Calculated properties

We ran HISS on a Si dangling bond (backed by two Si and one O) with B in place of the Si near the interface of HfO2/SiO2 on Si(001) (0.5 Å deep in Si, interface 4, bottom Si(001)/SiO2 interface) (remark: one site in one model; not checked against measurements) and found that its passivation reaction energy (negative if exothermic) exchanging atoms with α-rhombohedral B and Si (Fermi level at mid-gap of Si) is -0.30 eV.

We ran HISS on B_Si at a Si dangling bond with two Si and one O back-bonds near the Si(001)/SiO2 interface (1.3 Å on the silicon side of interface no. 1) (remark: one site in one model; not checked against measurements) and found that its passivation reaction energy (negative if exothermic) exchanging atoms with α-rhombohedral B and Si (Fermi level at mid-gap of Si) is -0.32 eV.